Within HISS, the (001) facet of Nb₄SbSe₈ [No. 216] (thickness t = 15.8 Å) (remark: doubtful: it includes the strain energy of another functional's geometry) is found to have a surface energy of 0.06 J m⁻².